Relaxed structures from a DFT study of N on O's site next to Zr on In's site in In2O3 (Ia-3)

They can include metastable forms and reference structures, such as a clean host or a free molecule. Learned potentials proposed many of the starting structures, and made any amorphous part.

A periodic cell (In63NO95Zr, charge +2), relaxed in HSE06:
160
Lattice="-10.1395 0 10.1395 -10.1395 0 -10.1395 0 -10.1395 -10.1395" pbc="T T T"
O -8.937 -9.039 -16.773
O -11.704 -8.941 -16.321
In -10.142 -7.607 -15.56
In -7.593 -9.805 -15.226
O -13.654 -8.947 -14.108
O -9.036 -8.56 -13.98
O -11.246 -6.647 -13.984
O -6.263 -9.033 -13.658
In -12.74 -7.601 -12.72
In -7.553 -7.606 -12.705
In -10.487 -5.038 -12.7
O -11.36 -9.071 -11.612
O -8.94 -6.153 -11.54
O -14.105 -8.586 -11.36
O -6.174 -6.622 -11.355
O -8.613 -8.893 -11.265
O -3.967 -8.578 -11.333
O -11.681 -6.325 -11.275
O -11.265 -3.547 -11.334
Zr -10.178 -7.641 -10.669
In -12.788 -9.876 -10.19
In -7.491 -5.329 -10.191
In -2.54 -9.802 -10.135
In -12.693 -4.719 -10.146
In -15.194 -7.588 -9.801
In -5.089 -7.626 -9.802
In -10.152 -2.558 -9.797
O -16.719 -8.96 -9.022
O -6.682 -8.937 -9.03
O -13.626 -6.257 -9.043
O -3.573 -6.252 -9.022
O -8.619 -4.042 -8.994
O -11.701 -1.201 -9.028
O -1.129 -8.576 -8.929
O -14.101 -3.503 -8.947
N -10.748 -8.167 -8.751
O -9.637 -7.141 -8.713
O -13.9 -9.006 -8.595
O -3.897 -9.022 -8.579
O -16.394 -6.192 -8.578
O -6.398 -6.21 -8.588
O -11.349 -3.957 -8.573
O -8.945 -1.178 -8.57
In -15.526 -10.134 -7.611
In -10.418 -10.103 -7.566
In -17.735 -7.606 -7.606
In -2.552 -7.607 -7.604
In -12.612 -7.545 -7.591
In -14.864 -5.069 -7.604
In -4.743 -5.064 -7.61
In -12.687 -2.529 -7.607
In -7.596 -2.549 -7.598
In -10.481 -0.012 -7.605
In -7.596 -7.666 -7.534
In -9.866 -5.023 -7.507
O -1.207 -6.178 -6.636
O -16.409 -3.965 -6.644
O -6.269 -3.969 -6.65
O -14.011 -1.114 -6.643
O -8.9 -9.044 -6.536
O -11.339 -6.132 -6.533
O -16.309 -8.58 -6.276
O -6.153 -8.597 -6.262
O -14.083 -6.635 -6.28
O -3.972 -6.622 -6.276
O -11.254 -1.572 -6.263
O -11.693 -8.928 -6.168
O -18.72 -6.276 -6.181
O -8.578 -6.259 -6.241
O -13.647 -3.873 -6.182
O -3.509 -3.86 -6.197
O -9.014 -3.489 -6.25
O -6.62 -1.202 -6.195
In -10.14 -7.606 -5.36
In -15.21 -2.541 -5.426
In -5.063 -2.53 -5.417
In -2.541 -5.398 -5.09
In -17.745 -4.732 -5.085
In -7.602 -4.728 -5.067
In -12.678 -0.346 -5.087
In -7.585 -9.823 -5.026
In -12.691 -5.397 -5.034
In -15.185 -7.617 -4.746
In -5.084 -7.591 -4.736
In -10.144 -2.534 -4.72
O -16.77 -6.266 -3.962
O -6.654 -6.269 -3.961
O -1.566 -3.874 -3.967
O -8.567 -1.197 -3.969
O -13.638 -8.943 -3.946
O -11.697 -3.868 -3.944
O -16.328 -3.504 -3.888
O -6.184 -3.504 -3.886
O -14.093 -1.57 -3.89
O -3.952 -1.563 -3.884
O -9.026 -8.577 -3.832
O -11.249 -6.629 -3.83
O -6.268 -9.012 -3.503
O -14.013 -6.196 -3.51
O -3.885 -6.17 -3.524
O -19.073 -3.982 -3.492
O -8.944 -3.951 -3.499
O -11.345 -1.097 -3.499
In -15.524 -5.052 -2.579
In -12.678 -2.554 -2.554
In -17.745 -2.521 -2.554
In -14.895 -0.021 -2.578
In -9.785 -0.043 -2.574
In -12.67 -7.605 -2.515
In -7.613 -7.606 -2.511
In -10.476 -5.066 -2.508
In -5.427 -5.064 -2.539
In -7.595 -2.537 -2.54
In -2.545 -2.535 -2.543
In -4.719 -0.005 -2.539
O -14.009 -3.965 -1.571
O -3.873 -3.966 -1.573
O -16.414 -1.107 -1.572
O -6.274 -1.1 -1.567
O -11.339 -9.026 -1.547
O -8.943 -6.186 -1.544
O -6.175 -6.632 -1.199
O -11.255 -3.48 -1.183
O -19.167 -1.596 -1.181
O -9.022 -1.531 -1.198
O -13.677 -1.231 -1.155
O -8.576 -8.957 -1.082
O -11.71 -6.257 -1.08
O -6.637 -3.867 -1.116
O -16.744 -3.835 -1.147
O -3.506 -1.204 -1.116
In -15.207 -2.533 -0.35
In -10.143 -7.606 -0.323
In -5.072 -2.533 -0.344
In -7.604 -5.409 0.007
In -12.68 -4.718 0.01
In -17.74 -0.354 0.007
In -7.604 -0.355 0.003
In -10.136 -2.513 0.348
O -8.582 -3.872 1.113
O -11.68 -1.058 1.12
O -9.02 -6.639 1.21
O -14.09 -3.485 1.193
O -16.328 -1.583 1.192
O -6.184 -1.561 1.194
O -11.338 -3.904 1.571
O -8.935 -1.12 1.571
In -9.802 -5.065 2.533
In -12.667 -2.503 2.539
In -7.602 -2.544 2.537
In -5.412 -0.018 2.535
O -14.003 -1.095 3.494
O -9.027 -3.509 3.881
O -11.241 -1.546 3.866
O -6.634 -1.205 3.96
In -12.663 -0.33 5.074
In -10.141 -2.53 5.404
O -8.585 -1.206 6.198
O -11.333 -1.125 6.643
In -9.806 -0.006 7.63

A periodic cell (In63NO95Zr), relaxed in HSE06:
160
Lattice="-10.1395 0 10.1395 -10.1395 0 -10.1395 0 -10.1395 -10.1395" pbc="T T T"
O -8.949 -9.025 -16.777
O -11.707 -8.95 -16.327
In -10.141 -7.607 -15.553
In -7.604 -9.793 -15.206
O -13.647 -8.944 -14.102
O -9.018 -8.57 -14.024
O -11.252 -6.627 -14.023
O -6.263 -9.02 -13.643
In -14.854 -10.132 -12.663
In -9.795 -10.135 -12.68
In -4.732 -10.136 -12.671
In -12.67 -7.601 -12.678
In -7.609 -7.602 -12.672
In -10.48 -5.076 -12.669
O -11.336 -9.021 -11.769
O -8.954 -6.198 -11.692
O -8.563 -8.952 -11.266
O -14.097 -8.566 -11.337
O -3.955 -8.574 -11.331
O -6.182 -6.632 -11.335
O -11.709 -6.254 -11.264
O -11.255 -3.496 -11.338
In -10.155 -7.626 -10.444
In -12.648 -9.772 -10.133
In -2.534 -9.798 -10.141
In -7.604 -5.408 -10.142
In -12.677 -4.725 -10.146
In -15.215 -7.61 -9.792
In -5.069 -7.603 -9.797
In -10.14 -2.534 -9.797
O -16.8 -8.943 -9.027
O -6.637 -8.945 -9.021
O -1.115 -8.576 -8.95
O -3.5 -6.27 -9.024
O -13.662 -6.247 -9.036
O -8.571 -3.861 -9.027
O -11.707 -1.195 -9.025
N -11.212 -8.648 -8.905
O -8.989 -6.604 -8.934
O -14.098 -3.494 -8.945
O -14.053 -9.019 -8.564
O -3.877 -9.028 -8.573
O -16.414 -6.183 -8.569
O -6.251 -6.183 -8.575
O -11.335 -3.958 -8.576
O -8.947 -1.113 -8.574
In -12.634 -7.596 -7.653
In -15.558 -10.137 -7.602
Zr -10.489 -10.104 -7.627
In -17.751 -7.605 -7.606
In -7.594 -7.593 -7.607
In -2.535 -7.609 -7.605
In -14.863 -5.077 -7.606
In -9.791 -5.068 -7.608
In -4.724 -5.074 -7.603
In -12.675 -2.537 -7.606
In -7.603 -2.533 -7.606
In -10.485 -0.002 -7.605
O -8.952 -9.065 -6.677
O -11.32 -6.175 -6.617
O -1.197 -6.192 -6.637
O -16.404 -3.957 -6.634
O -6.261 -3.955 -6.633
O -14.018 -1.117 -6.633
O -16.333 -8.57 -6.262
O -6.194 -8.573 -6.262
O -14.068 -6.654 -6.278
O -3.956 -6.638 -6.265
O -9.019 -3.51 -6.262
O -11.255 -1.571 -6.267
O -18.716 -6.26 -6.187
O -8.566 -6.281 -6.173
O -13.647 -3.879 -6.186
O -3.498 -3.876 -6.183
O -6.633 -1.193 -6.183
O -11.651 -8.975 -6.133
In -10.136 -7.583 -5.396
In -15.205 -2.537 -5.41
In -5.071 -2.535 -5.412
In -7.59 -9.798 -5.063
In -12.676 -5.417 -5.073
In -2.531 -5.417 -5.069
In -17.746 -4.726 -5.067
In -7.601 -4.726 -5.067
In -12.673 -0.346 -5.067
In -15.208 -7.601 -4.736
In -5.067 -7.605 -4.724
In -10.141 -2.54 -4.727
O -13.65 -8.941 -3.951
O -16.776 -6.262 -3.956
O -6.634 -6.264 -3.953
O -11.709 -3.879 -3.955
O -1.563 -3.867 -3.966
O -9.013 -8.576 -3.897
O -11.257 -6.637 -3.862
O -16.326 -3.501 -3.877
O -6.185 -3.504 -3.873
O -14.094 -1.565 -3.868
O -3.958 -1.566 -3.872
O -8.572 -1.195 -3.947
O -6.261 -9.025 -3.499
O -14.018 -6.183 -3.508
O -3.875 -6.181 -3.507
O -19.085 -3.955 -3.502
O -8.946 -3.956 -3.502
O -11.329 -1.128 -3.51
In -12.68 -7.604 -2.533
In -7.601 -7.604 -2.534
In -15.554 -5.068 -2.536
In -10.486 -5.072 -2.536
In -5.413 -5.071 -2.532
In -17.743 -2.534 -2.534
In -12.673 -2.531 -2.532
In -7.607 -2.537 -2.531
In -2.536 -2.537 -2.536
O -11.335 -9.03 -1.575
O -8.947 -6.186 -1.568
O -14.015 -3.949 -1.567
O -3.879 -3.949 -1.569
O -16.398 -1.113 -1.566
O -6.264 -1.118 -1.566
O -6.188 -6.635 -1.192
O -11.257 -3.515 -1.198
O -19.165 -1.563 -1.199
O -9.023 -1.569 -1.17
O -8.578 -8.946 -1.128
O -11.709 -6.27 -1.115
O -16.773 -3.872 -1.116
O -6.639 -3.876 -1.112
O -13.625 -1.184 -1.097
O -3.504 -1.192 -1.118
In -10.141 -7.606 -0.348
In -15.204 -2.526 -0.343
In -5.071 -2.534 -0.343
In -7.605 -5.414 0.002
In -12.681 -4.735 -0.004
In -17.747 -0.343 -0.002
In -7.603 -0.337 -0.006
In -10.143 -2.563 0.337
O -8.575 -3.861 1.12
O -11.678 -1.246 1.134
O -9.03 -6.629 1.19
O -14.099 -3.511 1.193
O -16.323 -1.564 1.196
O -6.203 -1.563 1.191
O -11.338 -3.98 1.566
O -8.964 -1.074 1.613
In -9.799 -5.077 2.538
In -12.682 -2.555 2.531
In -7.598 -2.539 2.539
In -5.414 -0.001 2.535
O -14.002 -1.119 3.509
O -11.222 -1.515 3.827
O -9.032 -3.498 3.874
O -6.636 -1.195 3.954
In -12.688 -0.34 5.086
In -10.14 -2.533 5.409
O -8.574 -1.194 6.181
O -11.334 -1.12 6.618
In -9.797 0 7.597

A periodic cell (In63NO95Zr, charge +2), relaxed in DD-r2SCAN (23.2% exact exchange):
160
Lattice="-10.079 0 10.079 -10.079 0 -10.079 0 -10.079 -10.079" pbc="T T T"
O -8.88 -8.985 -16.675
O -11.633 -8.884 -16.222
In -10.08 -7.56 -15.468
In -7.547 -9.744 -15.136
O -13.572 -8.89 -14.027
O -8.983 -8.505 -13.896
O -11.175 -6.607 -13.899
O -6.226 -8.979 -13.576
In -12.663 -7.554 -12.645
In -7.506 -7.556 -12.631
In -10.423 -5.005 -12.627
O -11.293 -9.016 -11.548
O -8.881 -6.108 -11.481
O -14.021 -8.532 -11.291
O -3.946 -8.525 -11.267
O -6.134 -6.579 -11.288
O -11.193 -3.521 -11.269
O -8.553 -8.84 -11.199
O -11.616 -6.281 -11.208
Zr -10.113 -7.59 -10.606
In -12.707 -9.812 -10.127
In -2.525 -9.743 -10.075
In -7.446 -5.295 -10.128
In -12.616 -4.689 -10.086
In -5.058 -7.578 -9.744
In -15.102 -7.54 -9.742
In -10.089 -2.542 -9.739
O -16.618 -8.902 -8.972
O -6.642 -8.878 -8.979
O -13.542 -6.222 -8.99
O -3.55 -6.215 -8.972
O -11.63 -1.196 -8.978
O -1.118 -8.523 -8.875
O -8.566 -4.011 -8.943
O -14.018 -3.481 -8.892
N -10.679 -8.116 -8.695
O -9.564 -7.082 -8.655
O -13.814 -8.952 -8.54
O -3.871 -8.969 -8.528
O -6.358 -6.167 -8.533
O -16.297 -6.15 -8.527
O -11.283 -3.937 -8.523
O -8.889 -1.165 -8.519
In -15.431 -10.072 -7.565
In -17.628 -7.559 -7.561
In -2.535 -7.56 -7.56
In -14.775 -5.036 -7.559
In -4.716 -5.033 -7.566
In -12.61 -2.513 -7.563
In -7.551 -2.533 -7.553
In -10.416 -0.01 -7.561
In -10.353 -10.047 -7.515
In -7.553 -7.617 -7.491
In -12.541 -7.499 -7.54
In -9.806 -4.996 -7.466
O -1.201 -6.137 -6.598
O -16.311 -3.94 -6.605
O -6.234 -3.946 -6.61
O -13.925 -1.103 -6.605
O -8.845 -8.991 -6.498
O -11.275 -6.093 -6.495
O -16.208 -8.526 -6.24
O -6.115 -8.543 -6.226
O -14.004 -6.592 -6.241
O -3.95 -6.582 -6.241
O -8.526 -6.221 -6.198
O -3.487 -3.834 -6.158
O -8.963 -3.467 -6.216
O -11.183 -1.561 -6.229
O -6.581 -1.194 -6.156
O -11.623 -8.873 -6.129
O -18.606 -6.238 -6.141
O -13.563 -3.846 -6.142
In -15.118 -2.523 -5.394
In -5.033 -2.514 -5.385
In -10.078 -7.558 -5.328
In -2.525 -5.364 -5.06
In -17.637 -4.701 -5.055
In -12.602 -0.341 -5.057
In -7.538 -9.761 -4.995
In -12.615 -5.362 -5.002
In -7.558 -4.698 -5.037
In -15.095 -7.57 -4.717
In -5.054 -7.544 -4.709
In -10.083 -2.518 -4.694
O -13.555 -8.886 -3.925
O -16.668 -6.227 -3.942
O -6.614 -6.231 -3.94
O -11.626 -3.841 -3.923
O -1.556 -3.847 -3.947
O -16.226 -3.48 -3.863
O -6.144 -3.481 -3.861
O -14.011 -1.559 -3.865
O -3.93 -1.553 -3.859
O -8.515 -1.19 -3.949
O -8.974 -8.524 -3.807
O -11.179 -6.588 -3.805
O -6.231 -8.958 -3.48
O -13.927 -6.155 -3.486
O -3.859 -6.128 -3.504
O -18.955 -3.957 -3.472
O -8.889 -3.928 -3.478
O -11.28 -1.086 -3.479
In -15.431 -5.019 -2.562
In -14.804 -0.018 -2.561
In -9.726 -0.04 -2.56
In -12.594 -7.558 -2.499
In -7.565 -7.558 -2.496
In -10.412 -5.033 -2.492
In -5.394 -5.031 -2.525
In -17.636 -2.503 -2.539
In -12.601 -2.536 -2.538
In -7.55 -2.519 -2.525
In -2.528 -2.518 -2.528
In -4.691 -0.003 -2.524
O -13.922 -3.942 -1.56
O -3.847 -3.943 -1.565
O -16.316 -1.095 -1.562
O -6.238 -1.089 -1.559
O -11.273 -8.973 -1.538
O -8.887 -6.144 -1.536
O -6.134 -6.59 -1.193
O -11.184 -3.456 -1.178
O -19.052 -1.585 -1.177
O -8.971 -1.521 -1.193
O -8.524 -8.899 -1.073
O -11.639 -6.22 -1.071
O -16.644 -3.808 -1.138
O -6.597 -3.84 -1.107
O -13.591 -1.222 -1.144
O -3.484 -1.197 -1.107
In -10.081 -7.559 -0.322
In -15.115 -2.515 -0.347
In -5.041 -2.516 -0.342
In -7.557 -5.374 0.007
In -12.603 -4.688 0.011
In -7.557 -0.35 0.002
In -17.634 -0.348 0.008
In -10.074 -2.495 0.345
O -8.529 -3.844 1.103
O -11.607 -1.051 1.114
O -8.968 -6.597 1.204
O -14.008 -3.462 1.189
O -16.226 -1.571 1.187
O -6.143 -1.55 1.188
O -11.271 -3.882 1.562
O -8.877 -1.108 1.562
In -9.743 -5.032 2.518
In -12.592 -2.488 2.524
In -7.555 -2.526 2.521
In -5.379 -0.015 2.52
O -13.917 -1.084 3.473
O -11.172 -1.538 3.843
O -8.975 -3.485 3.855
O -6.594 -1.197 3.939
In -12.587 -0.328 5.045
In -10.079 -2.513 5.372
O -8.532 -1.197 6.158
O -11.266 -1.113 6.604
In -9.747 -0.004 7.585

A periodic cell (In63NO95Zr), relaxed in DD-r2SCAN (23.2% exact exchange):
160
Lattice="-10.079 0 10.079 -10.079 0 -10.079 0 -10.079 -10.079" pbc="T T T"
O -8.894 -8.973 -16.677
O -11.638 -8.894 -16.226
In -10.081 -7.562 -15.459
In -7.559 -9.735 -15.116
O -13.565 -8.888 -14.02
O -8.967 -8.519 -13.938
O -11.182 -6.587 -13.937
O -6.228 -8.969 -13.561
In -14.766 -10.071 -12.587
In -9.737 -10.074 -12.604
In -4.705 -10.075 -12.595
In -12.595 -7.555 -12.602
In -7.563 -7.556 -12.597
In -10.418 -5.044 -12.594
O -11.27 -8.969 -11.699
O -8.897 -6.156 -11.624
O -14.015 -8.514 -11.271
O -3.935 -8.522 -11.265
O -6.142 -6.592 -11.269
O -11.185 -3.474 -11.272
O -8.511 -8.895 -11.196
O -11.64 -6.217 -11.194
In -10.091 -7.576 -10.385
In -12.572 -9.714 -10.073
In -2.52 -9.74 -10.079
In -7.558 -5.374 -10.082
In -12.601 -4.697 -10.084
In -15.124 -7.565 -9.733
In -5.039 -7.557 -9.738
In -10.08 -2.518 -9.739
O -16.699 -8.887 -8.975
O -6.598 -8.889 -8.969
O -13.581 -6.211 -8.984
O -3.479 -6.234 -8.972
O -8.519 -3.835 -8.976
O -11.638 -1.19 -8.973
N -11.141 -8.59 -8.851
O -1.106 -8.524 -8.893
O -8.937 -6.564 -8.88
O -14.017 -3.473 -8.888
O -13.966 -8.968 -8.512
O -3.852 -8.977 -8.521
O -16.318 -6.143 -8.517
O -6.215 -6.143 -8.523
O -11.27 -3.937 -8.524
O -8.891 -1.103 -8.523
In -15.465 -10.076 -7.557
Zr -10.426 -10.041 -7.582
In -17.645 -7.56 -7.56
In -2.52 -7.563 -7.559
In -12.561 -7.55 -7.603
In -7.548 -7.546 -7.561
In -14.775 -5.046 -7.56
In -9.733 -5.038 -7.562
In -4.696 -5.043 -7.556
In -12.599 -2.522 -7.559
In -7.558 -2.518 -7.56
In -10.421 -0.002 -7.559
O -8.892 -9.009 -6.63
O -1.192 -6.151 -6.597
O -11.255 -6.134 -6.576
O -16.308 -3.937 -6.594
O -6.226 -3.934 -6.594
O -13.931 -1.107 -6.593
O -16.232 -8.519 -6.226
O -6.153 -8.521 -6.226
O -13.988 -6.614 -6.241
O -3.935 -6.598 -6.229
O -8.968 -3.489 -6.227
O -11.185 -1.562 -6.231
O -11.585 -8.915 -6.09
O -18.604 -6.224 -6.146
O -8.514 -6.244 -6.134
O -13.565 -3.853 -6.145
O -3.479 -3.851 -6.142
O -6.595 -1.188 -6.143
In -10.075 -7.536 -5.361
In -15.114 -2.521 -5.376
In -5.042 -2.52 -5.378
In -7.544 -9.74 -5.031
In -12.6 -5.383 -5.041
In -2.517 -5.384 -5.038
In -17.641 -4.698 -5.037
In -7.556 -4.698 -5.036
In -12.597 -0.343 -5.036
In -15.118 -7.555 -4.707
In -5.037 -7.559 -4.696
In -10.08 -2.525 -4.699
O -13.569 -8.886 -3.929
O -8.962 -8.524 -3.868
O -16.675 -6.226 -3.935
O -6.596 -6.229 -3.931
O -11.639 -3.853 -3.933
O -1.555 -3.842 -3.943
O -16.226 -3.479 -3.851
O -8.52 -1.191 -3.927
O -11.187 -6.597 -3.835
O -6.146 -3.482 -3.847
O -14.013 -1.555 -3.842
O -3.938 -1.558 -3.846
O -6.225 -8.973 -3.477
O -13.932 -6.143 -3.486
O -3.851 -6.141 -3.485
O -18.969 -3.933 -3.481
O -8.89 -3.935 -3.48
O -11.263 -1.118 -3.488
In -12.605 -7.559 -2.517
In -7.556 -7.558 -2.517
In -15.46 -5.037 -2.52
In -10.423 -5.041 -2.52
In -5.38 -5.041 -2.516
In -17.637 -2.518 -2.518
In -12.597 -2.515 -2.516
In -7.562 -2.521 -2.516
In -2.521 -2.522 -2.519
O -11.271 -8.978 -1.564
O -8.891 -6.145 -1.558
O -13.929 -3.928 -1.557
O -3.854 -3.928 -1.559
O -16.303 -1.103 -1.557
O -6.229 -1.109 -1.557
O -6.148 -6.595 -1.186
O -11.187 -3.493 -1.193
O -19.053 -1.553 -1.194
O -8.972 -1.56 -1.167
O -8.527 -8.89 -1.117
O -11.639 -6.235 -1.104
O -6.6 -3.85 -1.102
O -16.673 -3.846 -1.107
O -13.544 -1.178 -1.088
O -3.484 -1.187 -1.108
In -10.081 -7.561 -0.344
In -15.114 -2.511 -0.34
In -5.041 -2.519 -0.34
In -7.56 -5.381 0.003
In -12.605 -4.707 -0.003
In -17.641 -0.34 -0.002
In -7.557 -0.334 -0.007
In -10.081 -2.548 0.334
O -8.523 -3.838 1.111
O -11.612 -1.242 1.122
O -8.979 -6.591 1.186
O -14.018 -3.49 1.188
O -16.224 -1.555 1.191
O -6.161 -1.554 1.187
O -11.272 -3.958 1.558
O -8.905 -1.07 1.598
In -9.74 -5.046 2.523
In -12.607 -2.541 2.517
In -7.551 -2.525 2.524
In -5.381 0 2.521
O -13.918 -1.11 3.488
O -8.98 -3.476 3.849
O -11.16 -1.513 3.809
O -6.596 -1.19 3.933
In -12.614 -0.339 5.058
In -10.081 -2.518 5.378
O -8.523 -1.188 6.141
O -11.269 -1.11 6.582
In -9.739 0 7.553

A periodic cell (In63NO95Zr, charge +2), relaxed in r2SCAN:
160
Lattice="-10.1569 0 10.1569 -10.1569 0 -10.1569 0 -10.1569 -10.1569" pbc="T T T"
O -8.951 -9.053 -16.805
O -11.724 -8.954 -16.349
In -10.158 -7.618 -15.588
In -7.605 -9.819 -15.252
O -13.675 -8.961 -14.134
O -9.051 -8.571 -14.005
O -11.263 -6.659 -14.009
O -6.273 -9.046 -13.679
In -12.759 -7.614 -12.742
In -7.567 -7.613 -12.726
In -10.502 -5.045 -12.723
O -11.379 -9.086 -11.638
O -8.951 -6.155 -11.568
O -14.129 -8.597 -11.377
O -3.975 -8.59 -11.352
O -6.182 -6.632 -11.374
O -11.281 -3.548 -11.355
O -8.622 -8.907 -11.284
O -11.703 -6.331 -11.294
Zr -10.191 -7.649 -10.689
In -12.807 -9.887 -10.205
In -2.544 -9.818 -10.153
In -7.502 -5.338 -10.206
In -12.713 -4.726 -10.165
In -15.219 -7.598 -9.816
In -5.097 -7.637 -9.818
In -10.167 -2.562 -9.814
O -13.646 -6.268 -9.057
O -16.749 -8.972 -9.04
O -6.695 -8.949 -9.046
O -3.575 -6.261 -9.04
O -8.63 -4.043 -9.011
O -14.125 -3.506 -8.962
O -11.721 -1.204 -9.046
O -1.128 -8.588 -8.945
N -10.769 -8.186 -8.769
O -9.635 -7.131 -8.727
O -13.925 -9.019 -8.604
O -3.902 -9.037 -8.592
O -16.421 -6.199 -8.591
O -6.402 -6.217 -8.598
O -11.368 -3.966 -8.588
O -8.958 -1.176 -8.584
In -15.552 -10.15 -7.624
In -10.435 -10.123 -7.573
In -7.612 -7.675 -7.551
In -17.764 -7.617 -7.62
In -12.636 -7.557 -7.6
In -2.555 -7.618 -7.618
In -14.888 -5.076 -7.617
In -4.75 -5.071 -7.624
In -7.608 -2.554 -7.613
In -12.707 -2.533 -7.621
In -10.498 -0.01 -7.619
In -9.881 -5.036 -7.525
O -1.208 -6.186 -6.65
O -16.436 -3.969 -6.658
O -6.279 -3.975 -6.661
O -14.034 -1.113 -6.657
O -8.916 -9.059 -6.549
O -11.36 -6.143 -6.545
O -16.336 -8.591 -6.287
O -6.164 -8.607 -6.273
O -14.11 -6.645 -6.289
O -3.979 -6.634 -6.287
O -9.031 -3.493 -6.263
O -11.271 -1.575 -6.276
O -11.714 -8.943 -6.178
O -18.749 -6.284 -6.191
O -8.59 -6.268 -6.246
O -13.667 -3.877 -6.192
O -3.512 -3.865 -6.207
O -6.633 -1.202 -6.205
In -10.155 -7.616 -5.368
In -15.235 -2.542 -5.437
In -5.072 -2.533 -5.427
In -2.544 -5.406 -5.099
In -17.773 -4.737 -5.095
In -7.616 -4.734 -5.075
In -12.699 -0.345 -5.097
In -7.596 -9.835 -5.034
In -12.713 -5.405 -5.041
In -15.212 -7.628 -4.752
In -5.092 -7.602 -4.744
In -10.161 -2.537 -4.73
O -13.659 -8.956 -3.953
O -16.798 -6.273 -3.97
O -6.666 -6.278 -3.967
O -11.717 -3.873 -3.952
O -1.569 -3.879 -3.975
O -8.58 -1.198 -3.978
O -16.354 -3.505 -3.895
O -6.193 -3.506 -3.892
O -14.117 -1.573 -3.897
O -3.959 -1.565 -3.89
O -9.041 -8.589 -3.837
O -11.268 -6.64 -3.836
O -6.277 -9.024 -3.505
O -14.036 -6.205 -3.512
O -3.89 -6.177 -3.528
O -19.103 -3.986 -3.499
O -8.959 -3.957 -3.504
O -11.365 -1.096 -3.506
In -15.551 -5.057 -2.583
In -12.698 -2.556 -2.558
In -17.773 -2.522 -2.559
In -14.918 -0.018 -2.582
In -9.802 -0.039 -2.579
In -12.692 -7.616 -2.518
In -7.624 -7.617 -2.515
In -10.493 -5.072 -2.512
In -5.436 -5.071 -2.544
In -7.608 -2.538 -2.545
In -2.548 -2.538 -2.547
In -4.727 -0.003 -2.543
O -11.358 -9.041 -1.551
O -14.031 -3.971 -1.574
O -3.878 -3.973 -1.578
O -16.441 -1.105 -1.575
O -6.285 -1.099 -1.572
O -8.957 -6.193 -1.549
O -6.183 -6.642 -1.2
O -11.272 -3.482 -1.186
O -19.198 -1.598 -1.185
O -9.039 -1.533 -1.201
O -13.695 -1.231 -1.156
O -8.588 -8.969 -1.082
O -11.73 -6.267 -1.081
O -6.649 -3.871 -1.117
O -16.774 -3.838 -1.15
O -3.509 -1.205 -1.117
In -15.232 -2.535 -0.351
In -10.159 -7.617 -0.325
In -5.08 -2.536 -0.346
In -7.615 -5.416 0.007
In -12.7 -4.724 0.011
In -17.77 -0.352 0.008
In -7.617 -0.353 0.002
In -10.153 -2.514 0.348
O -8.595 -3.875 1.112
O -11.7 -1.058 1.123
O -9.036 -6.649 1.212
O -14.115 -3.487 1.196
O -16.353 -1.585 1.195
O -6.192 -1.563 1.195
O -11.357 -3.909 1.575
O -8.948 -1.117 1.575
In -9.818 -5.071 2.537
In -12.69 -2.506 2.543
In -7.614 -2.546 2.54
In -5.422 -0.015 2.539
O -14.026 -1.094 3.501
O -9.043 -3.511 3.885
O -11.26 -1.55 3.874
O -6.647 -1.205 3.968
In -12.684 -0.33 5.084
In -10.157 -2.533 5.415
O -8.598 -1.205 6.207
O -11.351 -1.124 6.656
In -9.821 -0.004 7.643
